{"compound": "SrZn₄Ge₃", "space_group": "P4/mmm, tetragonal", "system": "neutral point defect Znᵢ, supercell size: 32 atoms", "method": "r²SCAN", "near-Fermi-level density of states (DOS, window half-width ≈ 0.4 eV) [states/eV per atom]": 0.208}
{"compound": "LuFe₄Al₈", "space_group": "I4/mmm, tetragonal", "system": "neutral point defect Vac_Al (14-fold site), supercell size: 26 atoms", "method": "r²SCAN", "mean radial displacement of the defect's first coordination shell (positive outward) [Å]": -0.012, "greatest distance moved by any host atom [Å]": 0.157}
{"compound": "CuHf2Bi3", "space_group": "P-4m2", "system": "Pd substituting for Cu, 1 in 4", "method": "r2SCAN+SOC", "near-Fermi-level density of states (DOS, window half-width ≈ 0.4 eV) [states/eV per atom]": 0.507}
{"compound": "USeTe", "space_group": "Pnma, orthorhombic", "system": "(110) slab, slab thickness = 3.7 Å", "method": "LDA", "near-Fermi-level density of states (DOS, window half-width ≈ 0.2 eV) [states/eV per atom]": 3.274, "electron spin polarization in an energy window around EF [%]": 100, "maximum spin magnetic moment on a single atom [Bohr magnetons]": 2.116}
{"compound": "Cs2AuAs", "space_group": "Cmcm", "method": "r²SCAN", "enthalpy of formation [eV atom⁻¹]": -0.63}
{"compound": "Ti₅Ge", "space_group": "Cmmm, orthorhombic", "system": "(010) slab, slab thickness = 6.4 Å", "method": "r2SCAN+SOC", "near-Fermi-level density of states (DOS, window half-width ≈ 0.2 eV) [states/eV per atom]": 1.940}
{"compound": "V", "system": "(111) film, approximately 8 Å thick", "method": "rVV10+SOC", "near-Fermi-level density of states (DOS, window half-width ≈ 0.2 eV) [states/eV per atom]": 1.505}
{"compound": "WAlO₄", "space_group": "C2/m, monoclinic", "method": "PBEsol+SOC", "calculated widest band gap in the vicinity of the Fermi level [eV]": 1.056, "calculated E_LUMO − E_HOMO [eV]": 1.056}
{"compound": "BeZn₄Te₅", "space_group": "R3m, rhombohedral", "method": "GGA-PBEsol", "calculated widest band gap in the vicinity of the Fermi level [eV]": 1.514, "calculated E_LUMO − E_HOMO [eV]": 1.514}
{"compound": "Ta₂Rh₃", "space_group": "Fdd2, orthorhombic", "method": "OFR2", "near-Fermi-level density of states (DOS, window half-width ≈ 0.2 eV) [states/eV per atom]": 0.681}
{"compound": "AgCd₂GaO₄", "space_group": "I-42m, tetragonal", "system": "(100) slab, slab thickness = 7.7 Å", "method": "SevenNet-l3i5 (machine-learned potential)", "E_surf [J m-2]": 1.01}
{"compound": "tetragonal PbTiO₃", "system": "point defect P_Ti, 1/8 substitution", "method": "r2SCAN+rVV10", "remark": "doubtful: it relaxed to a cell whose proportions differ from the given one's by over 8%", "total spin moment per cell [Bohr magnetons]": 1, "maximum spin magnetic moment on a single atom [Bohr magnetons]": 0.148}
{"compound": "Ti₄Pt₄Ge₃Si", "space_group": "R3m, rhombohedral", "system": "neutral point defect Vac_Ge (site 3 of 3), relative to the pure elements, supercell of 36 atoms", "method": "HSE", "remark": "doubtful: it includes the strain energy of another functional's geometry", "formation energy E_f [eV]": 4.53}
{"compound": "alpha-SnO", "space_group": "P4/nmm", "system": "Br substituting for O, 1 in 16", "method": "OFR2", "near-Fermi-level density of states (DOS, window half-width ≈ 0.4 eV) [states/eV per atom]": 0.117}
{"compound": "Y₂Pt₃NiGe₄", "space_group": "C222, orthorhombic", "system": "point defect Ga_Ge (site 2 of 3), 1/12 substitution", "method": "GGA-PBEsol", "substitutional energy [eV]": -0.34}
{"compound": "VW₃N₄", "space_group": "Pmm2, orthorhombic", "system": "point defect Mo_W (site 1 of 3), 1/12 substitution", "method": "SevenNet-0 (machine-learned potential)", "substitutional energy [eV]": -0.46}